Calculated properties

CaMgScIn [F-43m]
functional: optB88-vdW
ΔEf: -0.28 eV atom⁻¹

L12 VNi3
functional: r2SCAN+rVV10
ΔEf: -0.15 eV atom⁻¹

Y2Sc2Sn2N [I4/mmm]
functional: AM05
remark: doubtful: it includes the strain energy of another functional's geometry
ΔEf: -1.16 eV atom⁻¹

Pb6S2Se3Te [P2/m]
functional: DFT (r2SCAN)
ΔEf: -0.64 eV atom⁻¹

Hf3S2 [I4/mmm, no. 139]
functional: r2SCAN+D3(BJ)
ΔEf: -1.36 eV atom⁻¹

ordered HgS0.25Te0.75 [R3m, no. 160]
functional: r2SCAN+SOC
remark: doubtful: it includes the strain energy of another functional's geometry
ΔEf: -0.21 eV atom⁻¹

CaPb2SnTe4 [P2/m, no. 10]
functional: hybrid DFT (HSE06)
ΔEf: -0.75 eV atom⁻¹

Zn2Cd5Te7 [Imm2, no. 44]
functional: OFR2
remark: doubtful: it includes the strain energy of another functional's geometry
ΔEf: -0.48 eV atom⁻¹

NaK2F3 [I4/mmm, no. 139]
functional: TM
ΔEf: -2.73 eV atom⁻¹

Cu3Zr2TiN6 [C2/m, no. 12]
functional: DFT (r2SCAN)
ΔEf: -0.62 eV atom⁻¹

BaLu2Se3 [P-3m1, no. 164]
functional: optB88-vdW
ΔEf: -1.87 eV atom⁻¹

In6AlN6Sb [R3m, no. 160]
functional: MACE-MPA-0 (machine-learned potential)
ΔEf: -0.06 eV atom⁻¹